formula & symmetry & method & remark & result \\
\hline
trigonal LiBeAlF$_{6}$ & P312 & r²SCAN & - & mean atomic volume 8.4 Å³ per atom \\
tetragonal Gd$_{2}$Ni$_{3}$B$_{3}$C$_{2}$ & P4/nmm & r²SCAN & the magnetic order is undecided & maximum on-site magnetic moment 6.94 Bohr magnetons; μ$_{0M}$ 1.46 T; absolute spin polarisation at the Fermi level 7 %; min(E$_{non}$-FM) − E$_{FM}$ 2 meV per magnetic atom \\
Ge & Im-3m & r²SCAN & - & ΔH$_{f}$ 0.58 eV per atom \\
cubic La$_{2}$MgAg & Fm$\bar{3}$m & r²SCAN & - & crystallographic density D$_{x}$ 5.74 g/cm³; decomposition energy (negative if stable) 71 meV atom⁻¹; energy of cohesion 3.24 eV per atom; D(E$_{F}$) 0.97 per eV per atom \\